We ran rev-vdW-DF2//r2SCAN+rVV10 on the etch step (*O)3Si(OH) + HF(g) → (*O)3SiF + H2O(g) (HF replacing OH) on α-cristobalite SiO₂(101) with 4.9 Q3 silanols per nm² (1.63 nm² supercell) (remark: r2SCAN+rVV10 missed its lab check on barriers) and found that its activation barrier (from the adsorbed state) is 1.18 eV, its transition-state energy (relative to the separated reactants) is 0.55 eV and its reverse barrier (from the adsorbed products) is 1.08 eV.
When the reaction Ru(PhEt)(Et-chd) → Ru(PhEt)* + Et-chd (Ru(PhEt)(Et-chd) = (1-ethyl-1,4-cyclohexadiene)(ethylbenzene)ruthenium) on H/Si(100)-(2×1) at one H per dimer atom (surface cell area 1.18 nm²) is calculated with r2SCAN+rVV10 (remark: this method missed its lab check on barriers; a lower path may exist; from a constrained structure, not a true saddle), the activation barrier (from the adsorbed state) is 0.45 eV and the transition-state energy (relative to the separated reactants) is -0.19 eV.